Simulation summary

- rock-salt SeZn: HSE06 hybrid DFT theoretical band gap 0.00 eV [measured: SeZn (zincblende, F-43m): band gap = 2.82 eV (direct)]
- F3Lu [Pm-3m, no. 221], point defect V(Lu)×, 32-atom cell: r2SCAN0 theoretical energy gap between occupied and unoccupied states 5.093 eV, total spin magnetic moment of the cell 3 μB, largest on-site spin moment 0.497 μB
- Cl4I2NbRb [P-1, no. 2]: PET-OMAD-S (machine-learned potential) B0 7 GPa
- Sb4Sn3 [P-43m, no. 215], point defect Sn(i)×, 28-atom cell, Sb-rich: r2SCAN meta-GGA E_f 1.68 eV
- Zr3TiRh4 [P4/mmm], (110) surface, 6.6 Å film: r2SCAN meta-GGA theoretical band gap 0.00 eV
- AsSe3Y4 [Pm-3m, no. 221]: r2SCAN meta-GGA lattice constant a 5.773 angstrom
- InLaNi2(10-10) [P63/mmc, no. 194], 11.5 Å film: GAM DOS within ~0.2 eV of EF 0.867 states/eV per atom
- Au4HfMn(110) [P4/mmm, no. 123], 9.8 Å film: DFT (PBEsol) DOS within ~0.2 eV of EF 0.523 states/eV per atom, spin polarisation near the Fermi level -8.98 %, largest on-site spin moment 4.051 μB